formula & space group & system & method & remark & result \\
\hline
Co$_6$PtPd & P4/mmm & - & EAM (force field) & without LO-TO splitting & highest optical phonon frequency at Γ 278 1/cm \\
YGaN2 & P-4m2 & -0.75% uniaxial strain along [001] & GGA-PBE & - & electron band mass 0.21 m0 \\
scheelite-type YVO4 & I41/a & - & rSCAN & doubtful: it includes the strain energy of another functional's geometry & heat of formation -3.3 eV atom⁻¹ \\
Hf$_5$Al$_2$C$_3$ & R-3m & - & PET-OMAD-S (machine-learned potential) & - & heat of formation -0.8 eV atom⁻¹ \\
Na3AlCSe & Ima2 & +2% biaxial strain in the (001) plane & HSE06@PBE & - & calculated bandgap energy 1.2 eV \\
GeSi2N4 & Cc & -3% uniaxial strain along [001] & MACE-MPA-0 (machine-learned potential) & - & cell volume per atom 10 Å³ per atom \\
PtCo$_3$V$_2$Si$_2$ & Pm & - & PET-OMat-S (machine-learned potential) & - & cell volume per atom 12 Å³ per atom \\
MnFe$_2$Ni$_9$ & P4/mmm & (001) biaxial strain, ε = +0.75% & MACE-MPA-0 (machine-learned potential) & - & cell volume per atom 11 Å³ per atom \\